First-principles data

* free-standing ZrO2 slab (parent phase: polar orthorhombic Pca21, orientation: (011), cation layers: 6), spontaneous polarization along c, (1×2) supercell, 1 O²⁻/76 Å² shifted from the − face to the + face: r2SCAN+rVV10 (remark: not checked against measurements) cation sublattice layer spacing L1–L2 (L1 at the positive face of the polarization P) 1.477 Å, cation sublattice layer spacing L2–L3 (L1 at the positive face of the polarization P) 1.908 Å, cation sublattice layer spacing L3–L4 (L1 at the positive face of the polarization P) 1.714 Å, cation sublattice layer spacing L4–L5 (L1 at the positive face of the polarization P) 2.012 Å, cation sublattice layer spacing L5–L6 (L1 at the positive face of the polarization P) 1.495 Å
* free-standing HfO2 slab (parent phase: polar orthorhombic Pca21, orientation: (110), cation layers: 8), polarization along c, HF adsorbed on both sides, 1 per side per 36 Å² surface cell: r2SCAN+rVV10 (remark: not checked against measurements) interlayer spacing between cation layers 1 and 2 (numbered from the surface, averaged over both faces) 1.449 Å, interlayer spacing between cation layers 2 and 3 (numbered from the surface, averaged over both faces) 2.117 Å, interlayer spacing between cation layers 3 and 4 (numbered from the surface, averaged over both faces) 1.541 Å, interlayer spacing between cation layers 4 and 5 (numbered from the surface, averaged over both faces) 2.070 Å
* unsupported (101) nanosheet comprising 5 cationic layers of t-Hf0.5Zr0.5O2 (P42/nmc), indexing cell 3.6 × 3.6 × 5.2 Å, alternate-plane Hf/Zr order, substitution per face: 4 NH for O per 45 Å²: r2SCAN+rVV10 (remark: not checked against measurements; sensitive to the arrangement of H) interlayer spacing between cation layers 1 and 2 (numbered from the surface with the higher vacuum level) 2.910 Å, interlayer spacing between cation layers 2 and 3 (numbered from the surface with the higher vacuum level) 2.943 Å, interlayer spacing between cation layers 3 and 4 (numbered from the surface with the higher vacuum level) 2.979 Å, interlayer spacing between cation layers 4 and 5 (numbered from the surface with the higher vacuum level) 2.882 Å
* isolated Al2O3(100) slab of 6 cation layers built from the θ phase (C2/m), orientation referred to a 11.8 Å × 2.9 Å × 5.6 Å cell, 2×1 periodic cell, after adsorption of 2 NH3 per 33 Å² on each face: r2SCAN+rVV10 (remark: not checked against measurements) interlayer spacing between cation layers 1 and 2 (numbered from the surface, averaged over both faces) 2.845 Å, interlayer spacing between cation layers 2 and 3 (numbered from the surface, averaged over both faces) 2.855 Å, interlayer spacing between cation layers 3 and 4 (numbered from the surface, averaged over both faces) 2.842 Å
* a free-standing (10-10) film of 6 cation layers cut from wurtzite (P63mc) ZnO, at -2% biaxial strain, bare: r2SCAN+rVV10 (remark: not checked against measurements) interlayer spacing between cation layers 1 and 2 (numbered from the surface, averaged over both faces) 2.776 Å, interlayer spacing between cation layers 2 and 3 (numbered from the surface, averaged over both faces) 2.851 Å, interlayer spacing between cation layers 3 and 4 (numbered from the surface, averaged over both faces) 2.859 Å